{"compound": "non-crystalline InGaZnO4 formed by cooling at 3 kelvin per picosecond", "system": "In atom (bonded to 6 O; 3.59 Å from the defect) at an O vacancy (charge +2; the missing O was bonded to 1 In, 1 Ga and 1 Zn; nearest metals Zn at 2.2 Å, Ga at 2.5 Å, In at 2.7 Å, Ga at 3.2 Å and In at 3.4 Å)", "method": "r2SCAN", "remark": "not checked against measurements; a learned potential made the glass; without the cell's charged background, about 0.2 eV higher per unit of positive charge; with the core hole its sign may differ", "initial-state In 1s core-level shift (CLS) from the mean In binding energy in the defect-free film [eV]": 0.64, "ΔE_B(In 1s, initial state) with respect to the same site in the defect-free cell [eV]": 0.16}